Relaxed structures from a DFT study of Pt at the (11-22)[1-100] symmetric tilt grain boundary in hcp Ru

They can include metastable forms and reference structures, such as a clean host or a free molecule. Learned potentials proposed many of the starting structures, and made any amorphous part.

A periodic cell (PtRu175), relaxed in r2SCAN with the first 24 atoms held:
176
Lattice="9.3673 5.0477 0 0 10.0955 0 0 0 25.3809" pbc="T T T"
Ru 0.763 2.331 0
Ru 1.579 4.855 0
Ru 6.263 4.855 0
Ru 0.763 7.378 0
Ru 5.446 7.378 0
Ru 1.579 9.902 0
Ru 6.263 9.902 0
Ru 5.446 12.426 0
Ru 3.11 3.063 1.249
Ru 3.916 5.587 1.249
Ru 8.599 5.587 1.249
Ru 3.11 8.111 1.249
Ru 7.793 8.111 1.249
Ru 3.916 10.635 1.249
Ru 8.599 10.635 1.249
Ru 7.793 13.159 1.249
Ru 3.11 3.063 24.132
Ru 3.916 5.587 24.132
Ru 8.599 5.587 24.132
Ru 3.11 8.111 24.132
Ru 7.793 8.111 24.132
Ru 3.916 10.635 24.132
Ru 8.599 10.635 24.132
Ru 7.793 13.159 24.132
Ru 1.579 1.249 2.322
Ru 0.763 3.772 2.325
Ru 5.446 3.772 2.325
Ru 1.579 6.296 2.321
Ru 6.263 6.296 2.321
Ru 0.762 8.819 2.324
Ru 5.446 8.819 2.324
Ru 6.263 11.345 2.322
Ru 3.119 4.496 3.505
Ru 7.803 4.496 3.505
Ru 3.907 7.019 3.504
Ru 8.591 7.019 3.504
Ru 3.118 9.543 3.504
Ru 7.802 9.543 3.505
Ru 3.907 12.066 3.503
Ru 8.59 12.067 3.503
Ru 1.562 2.691 4.622
Ru 0.782 5.217 4.622
Ru 5.466 5.218 4.623
Ru 1.561 7.74 4.622
Ru 6.245 7.74 4.622
Ru 0.782 10.265 4.623
Ru 5.466 10.264 4.624
Ru 6.245 12.786 4.622
Ru 3.906 3.429 5.782
Ru 3.122 5.955 5.782
Ru 7.806 5.955 5.783
Ru 3.905 8.477 5.777
Ru 8.589 8.478 5.782
Ru 3.124 11.003 5.783
Ru 7.807 11.002 5.783
Ru 8.59 13.525 5.782
Ru 0.78 1.616 6.905
Ru 1.563 4.139 6.903
Ru 6.247 4.14 6.905
Ru 0.781 6.665 6.905
Ru 5.463 6.664 6.904
Ru 1.565 9.188 6.903
Ru 6.247 9.188 6.904
Ru 5.465 11.713 6.905
Ru 3.125 2.357 8.063
Ru 3.904 4.878 8.062
Ru 8.587 4.877 8.064
Ru 3.126 7.404 8.064
Ru 7.809 7.403 8.067
Ru 3.903 9.93 8.07
Ru 8.589 9.925 8.064
Ru 7.808 12.451 8.064
Ru 0.778 3.077 9.182
Ru 5.465 3.077 9.185
Ru 1.569 5.597 9.178
Ru 6.253 5.598 9.18
Ru 0.779 8.119 9.184
Ru 5.464 8.121 9.184
Ru 1.568 10.646 9.181
Ru 6.252 10.646 9.181
Ru 3.102 3.813 10.348
Ru 3.921 11.359 10.346
Ru 3.924 6.322 10.364
Ru 8.615 6.324 10.365
Ru 3.107 8.841 10.363
Ru 7.792 8.844 10.368
Ru 8.601 11.373 10.37
Ru 7.794 13.899 10.366
Ru 1.561 1.973 11.438
Ru 0.768 4.511 11.438
Ru 5.463 4.523 11.433
Ru 1.575 7.03 11.439
Ru 6.262 7.028 11.439
Ru 0.771 9.55 11.439
Ru 5.454 9.55 11.441
Ru 6.283 12.072 11.431
Pt 3.924 2.686 12.692
Ru 7.799 5.24 12.691
Ru 3.107 5.258 12.692
Ru 3.92 7.755 12.692
Ru 8.609 7.764 12.692
Ru 3.099 10.257 12.691
Ru 7.793 10.282 12.692
Ru 8.611 12.808 12.692
Ru 1.563 1.975 13.945
Ru 0.768 4.51 13.943
Ru 5.463 4.523 13.948
Ru 1.577 7.032 13.942
Ru 6.265 7.03 13.943
Ru 0.771 9.55 13.942
Ru 5.454 9.55 13.94
Ru 6.284 12.074 13.951
Ru 3.101 3.814 15.036
Ru 3.924 6.321 15.018
Ru 8.616 6.324 15.017
Ru 3.107 8.839 15.021
Ru 7.792 8.844 15.016
Ru 3.921 11.358 15.036
Ru 8.602 11.373 15.012
Ru 7.794 13.898 15.018
Ru 0.777 3.077 16.201
Ru 5.464 3.077 16.198
Ru 1.568 5.597 16.204
Ru 6.253 5.598 16.201
Ru 0.777 8.118 16.199
Ru 5.463 8.121 16.198
Ru 1.568 10.646 16.201
Ru 6.251 10.645 16.201
Ru 3.124 2.358 17.317
Ru 3.905 4.88 17.32
Ru 8.589 4.879 17.317
Ru 3.126 7.405 17.317
Ru 7.808 7.404 17.314
Ru 3.905 9.931 17.31
Ru 8.59 9.927 17.317
Ru 7.808 12.452 17.316
Ru 0.78 1.617 18.478
Ru 1.563 4.141 18.479
Ru 6.247 4.142 18.476
Ru 0.781 6.666 18.477
Ru 5.463 6.665 18.478
Ru 1.565 9.19 18.478
Ru 6.247 9.19 18.477
Ru 5.465 11.715 18.478
Ru 3.907 3.429 19.598
Ru 3.123 5.953 19.599
Ru 7.806 5.954 19.599
Ru 3.906 8.477 19.604
Ru 8.59 8.477 19.599
Ru 3.124 11.002 19.598
Ru 7.807 11.001 19.598
Ru 8.591 13.525 19.599
Ru 1.563 2.691 20.761
Ru 0.781 5.216 20.761
Ru 5.466 5.216 20.759
Ru 1.563 7.739 20.761
Ru 6.247 7.74 20.76
Ru 0.782 10.263 20.759
Ru 5.465 10.262 20.759
Ru 6.247 12.786 20.761
Ru 3.12 4.497 21.876
Ru 7.803 4.497 21.875
Ru 3.908 7.021 21.877
Ru 8.592 7.02 21.877
Ru 3.119 9.545 21.877
Ru 7.803 9.544 21.876
Ru 3.909 12.067 21.877
Ru 8.592 12.068 21.877
Ru 1.58 1.25 23.058
Ru 0.763 3.773 23.057
Ru 5.446 3.772 23.057
Ru 1.58 6.298 23.058
Ru 6.264 6.298 23.058
Ru 0.762 8.82 23.057
Ru 5.447 8.821 23.057
Ru 6.264 11.346 23.058

A periodic cell (PtRu175), relaxed in r2SCAN with the first 24 atoms held:
176
Lattice="9.3673 5.0477 0 0 10.0955 0 0 0 25.3809" pbc="T T T"
Ru 0.763 2.331 0
Ru 1.579 4.855 0
Ru 6.263 4.855 0
Ru 0.763 7.378 0
Ru 5.446 7.378 0
Ru 1.579 9.902 0
Ru 6.263 9.902 0
Ru 5.446 12.426 0
Ru 3.11 3.063 1.249
Ru 3.916 5.587 1.249
Ru 8.599 5.587 1.249
Ru 3.11 8.111 1.249
Ru 7.793 8.111 1.249
Ru 3.916 10.635 1.249
Ru 8.599 10.635 1.249
Ru 7.793 13.159 1.249
Ru 3.11 3.063 24.132
Ru 3.916 5.587 24.132
Ru 8.599 5.587 24.132
Ru 3.11 8.111 24.132
Ru 7.793 8.111 24.132
Ru 3.916 10.635 24.132
Ru 8.599 10.635 24.132
Ru 7.793 13.159 24.132
Ru 1.579 1.249 2.321
Ru 0.763 3.772 2.324
Ru 5.446 3.772 2.325
Ru 1.58 6.297 2.322
Ru 6.263 6.297 2.322
Ru 0.762 8.819 2.323
Ru 5.446 8.82 2.324
Ru 6.262 11.345 2.321
Ru 3.119 4.497 3.505
Ru 7.802 4.496 3.504
Ru 3.907 7.02 3.504
Ru 8.591 7.019 3.502
Ru 3.118 9.543 3.505
Ru 7.802 9.544 3.504
Ru 3.907 12.066 3.503
Ru 8.59 12.068 3.503
Ru 1.561 2.691 4.622
Ru 0.782 5.218 4.622
Ru 5.465 5.218 4.623
Ru 1.561 7.74 4.617
Ru 6.243 7.74 4.622
Ru 0.783 10.265 4.623
Ru 5.466 10.265 4.623
Ru 6.246 12.788 4.622
Ru 3.906 3.43 5.782
Ru 3.122 5.954 5.782
Ru 7.805 5.955 5.781
Ru 3.904 8.48 5.779
Ru 8.589 8.477 5.78
Ru 3.123 11.006 5.782
Ru 7.806 11.003 5.782
Ru 8.589 13.527 5.778
Ru 0.778 1.62 6.899
Ru 1.562 4.141 6.9
Ru 6.247 4.141 6.904
Ru 0.78 6.668 6.904
Ru 5.464 6.666 6.907
Ru 1.563 9.192 6.911
Ru 6.248 9.19 6.904
Ru 5.464 11.715 6.906
Ru 3.126 2.355 8.063
Ru 3.903 4.88 8.06
Ru 8.587 4.878 8.064
Ru 3.127 7.407 8.065
Ru 7.807 7.406 8.06
Ru 3.904 9.927 8.062
Ru 8.586 9.927 8.057
Ru 7.806 12.449 8.064
Ru 0.774 3.092 9.167
Ru 5.466 3.081 9.184
Ru 1.568 5.604 9.181
Ru 6.262 5.6 9.187
Ru 0.779 8.12 9.185
Ru 5.463 8.126 9.186
Ru 1.563 10.635 9.16
Ru 6.246 10.648 9.188
Ru 8.584 6.309 10.348
Ru 3.121 3.836 10.353
Ru 3.925 6.322 10.363
Ru 3.109 8.84 10.368
Ru 7.789 8.844 10.363
Ru 3.942 11.372 10.354
Ru 8.604 11.367 10.368
Ru 7.79 13.887 10.369
Pt 1.573 1.974 11.436
Ru 0.765 4.527 11.435
Ru 5.455 4.511 11.443
Ru 1.571 7.03 11.443
Ru 6.261 7.034 11.443
Ru 5.454 9.553 11.441
Ru 6.258 12.077 11.442
Ru 0.766 9.536 11.451
Ru 3.931 2.709 12.706
Ru 3.114 5.238 12.689
Ru 7.787 5.236 12.692
Ru 3.926 7.761 12.693
Ru 8.6 7.762 12.708
Ru 3.119 10.278 12.709
Ru 7.786 10.285 12.696
Ru 8.605 12.806 12.694
Ru 0.774 4.508 13.943
Ru 5.456 4.507 13.941
Ru 1.58 7.029 13.942
Ru 6.268 7.036 13.941
Ru 0.768 9.545 13.947
Ru 5.448 9.556 13.943
Ru 6.256 12.079 13.944
Ru 1.578 1.981 13.993
Ru 3.109 3.802 15.024
Ru 3.925 6.319 15.018
Ru 8.609 6.319 15.021
Ru 3.107 8.838 15.018
Ru 7.792 8.843 15.02
Ru 3.929 11.371 15.026
Ru 8.608 11.366 15.018
Ru 7.789 13.89 15.018
Ru 0.779 3.077 16.205
Ru 5.463 3.076 16.201
Ru 1.568 5.598 16.201
Ru 6.252 5.598 16.2
Ru 0.781 8.121 16.2
Ru 5.462 8.123 16.198
Ru 1.566 10.647 16.198
Ru 6.254 10.646 16.199
Ru 3.126 2.356 17.319
Ru 3.906 4.879 17.318
Ru 8.589 4.878 17.319
Ru 3.124 7.403 17.317
Ru 7.808 7.402 17.318
Ru 3.905 9.926 17.319
Ru 8.588 9.925 17.317
Ru 7.809 12.452 17.317
Ru 0.781 1.615 18.478
Ru 1.564 4.141 18.48
Ru 6.248 4.141 18.479
Ru 0.781 6.665 18.478
Ru 5.465 6.665 18.477
Ru 1.565 9.187 18.483
Ru 6.248 9.189 18.478
Ru 5.465 11.712 18.478
Ru 3.907 3.429 19.6
Ru 3.124 5.953 19.6
Ru 7.807 5.952 19.599
Ru 3.908 8.476 19.6
Ru 8.591 8.477 19.6
Ru 3.123 11 19.599
Ru 7.807 11 19.599
Ru 8.591 13.524 19.599
Ru 1.563 2.691 20.761
Ru 0.782 5.215 20.76
Ru 5.466 5.215 20.76
Ru 1.563 7.738 20.762
Ru 6.247 7.739 20.761
Ru 0.781 10.262 20.761
Ru 5.465 10.263 20.76
Ru 6.247 12.786 20.761
Ru 3.12 4.497 21.876
Ru 7.804 4.496 21.876
Ru 3.909 7.019 21.878
Ru 8.592 7.02 21.878
Ru 3.12 9.544 21.877
Ru 7.804 9.545 21.876
Ru 3.909 12.067 21.877
Ru 8.592 12.067 21.878
Ru 1.58 1.25 23.058
Ru 0.763 3.772 23.057
Ru 5.446 3.773 23.057
Ru 1.58 6.298 23.058
Ru 6.264 6.298 23.058
Ru 0.763 8.82 23.058
Ru 5.446 8.82 23.057
Ru 6.264 11.345 23.058

A periodic cell (PtRu175), relaxed in r2SCAN with the first 24 atoms held:
176
Lattice="9.3673 5.0477 0 0 10.0955 0 0 0 25.3809" pbc="T T T"
Ru 0.763 2.331 0
Ru 1.579 4.855 0
Ru 6.263 4.855 0
Ru 0.763 7.378 0
Ru 5.446 7.378 0
Ru 1.579 9.902 0
Ru 6.263 9.902 0
Ru 5.446 12.426 0
Ru 3.11 3.063 1.249
Ru 3.916 5.587 1.249
Ru 8.599 5.587 1.249
Ru 3.11 8.111 1.249
Ru 7.793 8.111 1.249
Ru 3.916 10.635 1.249
Ru 8.599 10.635 1.249
Ru 7.793 13.159 1.249
Ru 3.11 3.063 24.132
Ru 3.916 5.587 24.132
Ru 8.599 5.587 24.132
Ru 3.11 8.111 24.132
Ru 7.793 8.111 24.132
Ru 3.916 10.635 24.132
Ru 8.599 10.635 24.132
Ru 7.793 13.159 24.132
Ru 1.579 1.249 2.321
Ru 0.763 3.772 2.324
Ru 5.447 3.773 2.325
Ru 1.579 6.298 2.321
Ru 6.263 6.297 2.323
Ru 0.763 8.82 2.325
Ru 5.446 8.819 2.325
Ru 6.263 11.344 2.321
Ru 3.119 4.497 3.504
Ru 7.802 4.497 3.505
Ru 3.908 7.02 3.5
Ru 8.59 7.019 3.503
Ru 3.12 9.545 3.505
Ru 7.803 9.544 3.505
Ru 3.908 12.065 3.504
Ru 8.592 12.067 3.504
Ru 1.561 2.691 4.621
Ru 0.784 5.218 4.623
Ru 5.467 5.216 4.623
Ru 1.563 7.741 4.621
Ru 6.244 7.742 4.621
Ru 0.782 10.264 4.622
Ru 5.467 10.268 4.622
Ru 6.246 12.787 4.623
Ru 3.906 3.431 5.777
Ru 3.125 5.958 5.783
Ru 7.807 5.956 5.784
Ru 3.906 8.482 5.79
Ru 8.591 8.48 5.782
Ru 3.123 11.006 5.779
Ru 7.808 11.004 5.783
Ru 8.591 13.526 5.781
Ru 0.78 1.62 6.904
Ru 1.566 4.14 6.9
Ru 6.25 4.14 6.902
Ru 0.78 6.662 6.906
Ru 5.466 6.666 6.906
Ru 1.565 9.19 6.904
Ru 6.25 9.189 6.903
Ru 5.465 11.712 6.904
Ru 3.12 2.374 8.044
Ru 3.902 9.918 8.047
Ru 3.905 4.882 8.065
Ru 8.597 4.879 8.066
Ru 3.126 7.402 8.067
Ru 7.81 7.402 8.066
Ru 8.582 9.927 8.07
Ru 7.811 12.455 8.064
Ru 0.78 3.076 9.182
Ru 5.478 3.099 9.171
Ru 1.567 5.601 9.185
Ru 6.255 5.598 9.183
Ru 0.781 8.121 9.187
Ru 5.465 8.117 9.185
Ru 1.559 10.641 9.175
Ru 6.268 10.643 9.182
Ru 3.098 3.821 10.366
Ru 3.92 6.319 10.366
Ru 8.607 6.324 10.365
Ru 3.105 8.816 10.381
Ru 7.793 8.844 10.367
Pt 3.922 11.372 10.373
Ru 8.608 11.371 10.366
Ru 7.794 13.895 10.369
Ru 0.772 4.508 11.443
Ru 5.454 4.508 11.442
Ru 1.574 7.031 11.447
Ru 6.269 7.027 11.444
Ru 0.766 9.553 11.441
Ru 1.556 1.982 11.458
Ru 5.48 9.522 11.452
Ru 6.287 12.084 11.451
Ru 3.918 2.714 12.716
Ru 3.108 5.236 12.694
Ru 7.792 5.237 12.695
Ru 3.924 7.757 12.698
Ru 8.613 7.759 12.687
Ru 3.097 10.272 12.726
Ru 7.792 10.282 12.699
Ru 8.603 12.804 12.688
Ru 0.769 4.507 13.943
Ru 5.455 4.506 13.944
Ru 1.577 7.028 13.944
Ru 6.259 7.03 13.945
Ru 0.769 9.552 13.943
Ru 5.45 9.551 13.943
Ru 6.261 12.077 13.946
Ru 1.575 1.985 13.95
Ru 3.109 3.793 15.017
Ru 3.924 6.321 15.022
Ru 8.607 6.319 15.02
Ru 3.106 8.846 15.017
Ru 7.791 8.84 15.017
Ru 3.925 11.367 15.022
Ru 8.608 11.368 15.02
Ru 7.788 13.892 15.018
Ru 0.776 3.075 16.2
Ru 5.462 3.074 16.2
Ru 1.567 5.596 16.2
Ru 6.25 5.596 16.2
Ru 0.778 8.121 16.198
Ru 5.461 8.12 16.2
Ru 1.565 10.645 16.2
Ru 6.25 10.643 16.201
Ru 3.124 2.354 17.316
Ru 3.904 4.877 17.318
Ru 8.588 4.877 17.317
Ru 3.123 7.4 17.319
Ru 7.807 7.402 17.317
Ru 3.904 9.925 17.318
Ru 8.588 9.927 17.318
Ru 7.807 12.45 17.316
Ru 0.78 1.616 18.477
Ru 1.563 4.141 18.479
Ru 6.247 4.141 18.479
Ru 0.779 6.664 18.477
Ru 5.463 6.665 18.477
Ru 1.563 9.187 18.478
Ru 6.247 9.188 18.478
Ru 5.463 11.712 18.478
Ru 3.906 3.429 19.6
Ru 3.123 5.953 19.599
Ru 7.807 5.952 19.599
Ru 3.906 8.476 19.6
Ru 8.589 8.476 19.6
Ru 3.122 11 19.598
Ru 7.806 11 19.599
Ru 8.589 13.524 19.599
Ru 1.562 2.691 20.761
Ru 0.781 5.215 20.76
Ru 5.465 5.215 20.76
Ru 1.562 7.739 20.761
Ru 6.246 7.738 20.761
Ru 0.781 10.263 20.76
Ru 5.465 10.262 20.759
Ru 6.246 12.786 20.761
Ru 3.119 4.496 21.876
Ru 7.803 4.497 21.876
Ru 3.908 7.019 21.878
Ru 8.592 7.02 21.877
Ru 3.119 9.544 21.876
Ru 7.803 9.544 21.876
Ru 3.908 12.067 21.877
Ru 8.592 12.067 21.877
Ru 1.58 1.25 23.058
Ru 0.762 3.772 23.057
Ru 5.446 3.773 23.057
Ru 1.58 6.298 23.058
Ru 6.264 6.298 23.058
Ru 0.762 8.82 23.057
Ru 5.446 8.82 23.057
Ru 6.264 11.345 23.058

A periodic cell (PtRu175), relaxed in r2SCAN with the first 24 atoms held:
176
Lattice="9.3673 5.0477 0 0 10.0955 0 0 0 25.3809" pbc="T T T"
Ru 0.763 2.331 0
Ru 1.579 4.855 0
Ru 6.263 4.855 0
Ru 0.763 7.378 0
Ru 5.446 7.378 0
Ru 1.579 9.902 0
Ru 6.263 9.902 0
Ru 5.446 12.426 0
Ru 3.11 3.063 1.249
Ru 3.916 5.587 1.249
Ru 8.599 5.587 1.249
Ru 3.11 8.111 1.249
Ru 7.793 8.111 1.249
Ru 3.916 10.635 1.249
Ru 8.599 10.635 1.249
Ru 7.793 13.159 1.249
Ru 3.11 3.063 24.132
Ru 3.916 5.587 24.132
Ru 8.599 5.587 24.132
Ru 3.11 8.111 24.132
Ru 7.793 8.111 24.132
Ru 3.916 10.635 24.132
Ru 8.599 10.635 24.132
Ru 7.793 13.159 24.132
Ru 1.579 1.249 2.321
Ru 0.762 3.769 2.325
Ru 5.448 3.772 2.325
Ru 1.579 6.297 2.32
Ru 6.262 6.297 2.322
Ru 0.762 8.82 2.32
Ru 5.445 8.819 2.325
Ru 6.263 11.345 2.321
Ru 3.12 4.495 3.505
Ru 7.804 4.498 3.504
Ru 3.906 7.018 3.504
Ru 8.59 7.02 3.502
Ru 3.117 9.545 3.503
Ru 7.802 9.543 3.506
Ru 3.908 12.065 3.502
Ru 8.591 12.064 3.503
Ru 1.562 2.694 4.618
Ru 0.783 5.216 4.62
Ru 5.465 5.218 4.624
Ru 1.56 7.741 4.621
Ru 6.245 7.74 4.622
Ru 0.783 10.266 4.631
Ru 5.465 10.264 4.624
Ru 6.245 12.787 4.624
Ru 3.908 3.431 5.779
Ru 3.122 5.954 5.777
Ru 7.806 5.955 5.782
Ru 3.907 8.473 5.782
Ru 8.589 8.477 5.779
Ru 3.122 11.003 5.783
Ru 7.804 11.002 5.78
Ru 8.587 13.524 5.782
Ru 0.783 1.607 6.891
Ru 6.248 4.14 6.906
Ru 1.571 4.156 6.88
Ru 0.78 6.667 6.906
Ru 5.471 6.666 6.913
Ru 1.564 9.185 6.905
Ru 6.245 9.19 6.904
Ru 5.454 11.713 6.91
Ru 8.572 9.949 8.049
Ru 3.142 2.345 8.055
Ru 3.906 4.877 8.064
Ru 8.586 4.872 8.069
Ru 3.126 7.404 8.069
Ru 7.789 7.397 8.059
Ru 3.903 9.918 8.067
Ru 7.805 12.452 8.067
Pt 0.775 3.071 9.182
Ru 5.464 3.074 9.188
Ru 1.573 5.622 9.181
Ru 6.249 5.594 9.187
Ru 0.781 8.12 9.188
Ru 5.463 8.12 9.188
Ru 1.572 10.616 9.195
Ru 6.249 10.645 9.186
Ru 3.121 3.799 10.38
Ru 3.921 6.323 10.366
Ru 8.591 6.293 10.386
Ru 3.108 8.841 10.371
Ru 7.771 8.847 10.377
Ru 3.927 11.365 10.371
Ru 8.607 11.37 10.368
Ru 7.787 13.887 10.372
Ru 5.442 4.504 11.44
Ru 1.573 7.025 11.447
Ru 6.254 7.022 11.447
Ru 5.463 9.549 11.441
Ru 6.259 12.073 11.445
Ru 1.584 1.971 11.465
Ru 0.774 4.503 11.461
Ru 0.771 9.548 11.452
Ru 3.927 2.711 12.7
Ru 3.11 5.236 12.696
Ru 7.791 5.239 12.697
Ru 3.924 7.763 12.695
Ru 8.605 7.76 12.701
Ru 3.105 10.289 12.702
Ru 7.789 10.283 12.698
Ru 8.606 12.805 12.698
Ru 1.577 1.983 13.946
Ru 0.768 4.51 13.943
Ru 5.457 4.507 13.941
Ru 1.579 7.031 13.944
Ru 6.261 7.032 13.945
Ru 0.77 9.554 13.946
Ru 5.453 9.555 13.942
Ru 6.263 12.079 13.944
Ru 3.106 3.796 15.021
Ru 3.925 6.319 15.02
Ru 8.607 6.321 15.022
Ru 3.107 8.843 15.018
Ru 7.791 8.843 15.021
Ru 3.925 11.368 15.021
Ru 8.607 11.369 15.021
Ru 7.791 13.89 15.02
Ru 0.778 3.075 16.201
Ru 5.462 3.075 16.198
Ru 1.567 5.597 16.201
Ru 6.251 5.598 16.2
Ru 0.779 8.121 16.199
Ru 5.462 8.122 16.199
Ru 1.567 10.645 16.202
Ru 6.25 10.645 16.2
Ru 3.124 2.355 17.316
Ru 3.905 4.879 17.317
Ru 8.589 4.878 17.318
Ru 3.124 7.404 17.317
Ru 7.807 7.403 17.316
Ru 3.905 9.926 17.317
Ru 8.589 9.928 17.319
Ru 7.807 12.45 17.317
Ru 0.78 1.617 18.478
Ru 1.564 4.141 18.478
Ru 6.247 4.141 18.478
Ru 0.78 6.665 18.478
Ru 5.464 6.665 18.477
Ru 1.564 9.188 18.478
Ru 6.247 9.189 18.478
Ru 5.464 11.713 18.478
Ru 3.906 3.429 19.599
Ru 3.123 5.953 19.598
Ru 7.807 5.953 19.599
Ru 3.906 8.476 19.6
Ru 8.59 8.477 19.599
Ru 3.123 11.001 19.599
Ru 7.806 11.001 19.599
Ru 8.59 13.524 19.599
Ru 1.563 2.691 20.761
Ru 0.782 5.215 20.76
Ru 5.465 5.215 20.759
Ru 1.563 7.739 20.761
Ru 6.247 7.739 20.761
Ru 0.781 10.263 20.759
Ru 5.465 10.263 20.759
Ru 6.246 12.787 20.761
Ru 3.119 4.497 21.876
Ru 7.803 4.496 21.876
Ru 3.908 7.02 21.877
Ru 8.592 7.02 21.878
Ru 3.12 9.544 21.876
Ru 7.803 9.544 21.876
Ru 3.908 12.068 21.877
Ru 8.592 12.068 21.877
Ru 1.58 1.25 23.058
Ru 0.762 3.773 23.057
Ru 5.446 3.773 23.057
Ru 1.58 6.298 23.058
Ru 6.264 6.298 23.058
Ru 0.762 8.82 23.057
Ru 5.446 8.82 23.057
Ru 6.264 11.346 23.058

A slab (PtRu175, net moment 0.1 μB), relaxed in r2SCAN with the first 24 atoms held:
176
Lattice="9.3673 5.0477 0 0 10.0955 0 0 0 36.82" pbc="T T F"
Ru 3.11 3.058 16.586
Ru 3.917 5.582 16.586
Ru 8.601 5.582 16.586
Ru 3.11 8.106 16.586
Ru 7.793 8.106 16.586
Ru 3.917 10.629 16.586
Ru 8.601 10.63 16.586
Ru 7.793 13.153 16.586
Ru 0.765 2.327 17.836
Ru 1.579 4.851 17.836
Ru 6.262 4.851 17.836
Ru 0.765 7.375 17.836
Ru 5.448 7.375 17.836
Ru 1.579 9.899 17.836
Ru 6.262 9.899 17.836
Ru 5.448 12.423 17.836
Ru 3.112 3.066 19.086
Ru 3.915 5.59 19.086
Ru 8.599 5.59 19.086
Ru 3.112 8.114 19.086
Ru 7.795 8.114 19.086
Ru 3.915 10.637 19.086
Ru 8.599 10.637 19.086
Ru 7.795 13.161 19.086
Ru 1.54 1.993 6.497
Ru 0.805 4.513 6.497
Ru 5.488 4.513 6.497
Ru 1.54 7.041 6.497
Ru 6.223 7.041 6.497
Ru 0.805 9.561 6.497
Ru 5.488 9.56 6.497
Ru 6.223 12.089 6.497
Ru 3.142 3.808 7.472
Ru 3.887 6.332 7.471
Ru 8.571 6.331 7.471
Ru 3.142 8.856 7.472
Ru 7.825 8.855 7.472
Ru 3.887 11.379 7.471
Ru 8.571 11.379 7.471
Ru 7.825 13.903 7.472
Ru 0.764 3.061 8.644
Ru 5.447 3.061 8.645
Ru 1.581 5.585 8.643
Ru 6.264 5.585 8.643
Ru 0.764 8.108 8.645
Ru 5.448 8.109 8.644
Ru 1.581 10.633 8.643
Ru 6.264 10.633 8.643
Ru 3.132 2.359 9.762
Ru 3.896 4.883 9.761
Ru 8.579 4.883 9.761
Ru 3.132 7.407 9.762
Ru 7.816 7.407 9.762
Ru 3.895 9.931 9.761
Ru 8.579 9.93 9.761
Ru 7.816 12.455 9.762
Ru 0.779 1.608 10.931
Ru 1.565 4.131 10.931
Ru 6.249 4.131 10.931
Ru 0.779 6.655 10.931
Ru 5.463 6.655 10.931
Ru 1.565 9.179 10.931
Ru 6.249 9.179 10.931
Ru 5.463 11.703 10.931
Ru 3.906 3.428 12.053
Ru 3.122 5.952 12.051
Ru 7.806 5.952 12.052
Ru 3.906 8.476 12.053
Ru 8.589 8.475 12.053
Ru 3.122 10.999 12.051
Ru 7.806 10.999 12.052
Ru 8.589 13.523 12.053
Ru 1.561 2.684 13.21
Ru 0.783 5.208 13.21
Ru 5.467 5.208 13.21
Ru 1.561 7.732 13.21
Ru 6.245 7.732 13.21
Ru 0.783 10.256 13.21
Ru 5.467 10.256 13.21
Ru 6.245 12.779 13.21
Ru 3.119 4.49 14.331
Ru 7.803 4.49 14.332
Ru 3.91 7.013 14.333
Ru 8.593 7.013 14.333
Ru 3.119 9.538 14.332
Ru 7.803 9.538 14.332
Ru 3.91 12.06 14.333
Ru 8.594 12.06 14.333
Ru 1.58 1.245 15.513
Ru 0.765 3.768 15.511
Ru 5.448 3.768 15.511
Ru 1.58 6.293 15.513
Ru 6.263 6.293 15.513
Ru 0.765 8.816 15.511
Ru 5.449 8.816 15.511
Ru 6.263 11.341 15.513
Ru 1.581 1.254 20.162
Ru 0.763 3.777 20.163
Ru 5.446 3.777 20.164
Ru 1.581 6.302 20.162
Ru 6.265 6.301 20.162
Ru 0.762 8.824 20.164
Ru 5.446 8.825 20.163
Ru 6.264 11.349 20.163
Ru 3.121 4.498 21.343
Ru 7.805 4.498 21.344
Ru 3.908 7.021 21.343
Ru 8.592 7.02 21.343
Ru 3.121 9.545 21.345
Ru 7.805 9.545 21.344
Ru 3.908 12.068 21.343
Ru 8.591 12.068 21.342
Ru 1.563 2.692 22.461
Ru 0.782 5.217 22.461
Ru 5.465 5.217 22.462
Ru 1.563 7.741 22.461
Ru 6.247 7.74 22.462
Ru 0.782 10.264 22.462
Ru 5.466 10.264 22.463
Ru 6.247 12.788 22.461
Ru 3.906 3.424 23.619
Ru 3.123 5.949 23.619
Ru 7.805 5.951 23.62
Ru 3.907 8.474 23.615
Ru 8.589 8.475 23.619
Ru 3.124 11 23.621
Ru 7.807 10.999 23.619
Ru 8.591 13.522 23.619
Ru 6.244 9.204 24.75
Ru 0.783 1.63 24.753
Ru 1.558 4.152 24.753
Ru 6.242 4.155 24.755
Ru 0.784 6.678 24.755
Ru 5.467 6.675 24.756
Ru 1.561 9.203 24.751
Ru 5.468 11.728 24.755
Ru 3.121 2.348 25.893
Ru 3.906 4.864 25.895
Ru 8.592 4.867 25.889
Ru 3.122 7.395 25.885
Ru 7.805 7.391 25.893
Ru 3.906 9.926 25.902
Ru 8.591 9.916 25.891
Ru 7.803 12.442 25.89
Ru 1.558 5.611 27.047
Ru 0.788 8.132 27.047
Ru 5.477 8.138 27.048
Ru 0.792 3.091 27.051
Ru 5.468 3.091 27.051
Ru 6.242 5.613 27.052
Ru 1.556 10.665 27.054
Ru 6.24 10.666 27.053
Ru 3.101 3.816 28.165
Ru 3.927 6.321 28.163
Ru 8.622 6.318 28.177
Ru 3.106 8.83 28.165
Ru 7.788 8.844 28.171
Ru 3.92 11.343 28.163
Ru 8.595 11.369 28.181
Ru 7.793 13.896 28.168
Ru 1.515 2.002 29.345
Ru 0.796 4.545 29.331
Ru 1.547 7.055 29.346
Ru 6.234 7.059 29.338
Ru 0.809 9.572 29.345
Ru 5.489 9.587 29.343
Ru 6.263 12.102 29.328
Ru 5.487 4.556 29.351
Ru 3.153 5.278 30.318
Ru 7.834 5.251 30.323
Ru 3.886 7.774 30.312
Ru 8.557 7.78 30.319
Ru 3.128 10.259 30.319
Ru 7.836 10.287 30.328
Ru 8.569 12.829 30.32
Pt 3.89 2.708 30.408
